Q: What does r2SCANh give for Mg2CdTe3 (space group Cc)?
A: The theoretical Eg (direct) is 2.89 eV, the ρ is 4.41 g/cm^3 and the E_hull (compound itself excluded from the hull) is 3 meV per atom.

Q: What does HSE06 hybrid DFT give for tetragonal AgCuZnSiTe4 (space group I-4, tetragonal)?
A: The theoretical Eg (direct) is 1.66 eV.

Task: estimate the HSE06 hybrid DFT result for Ag3InGa2Se6 (space group I-4).
Answer: theoretical Eg (direct) 1.26 eV and bandgap calculated with spin–orbit coupling (SOC) 1.20 eV

Q: What does HSE06 hybrid DFT give for rhombohedral Ca2Sn3O8 (space group R-3m, rhombohedral)?
A: The theoretical Eg (direct) is 4.38 eV.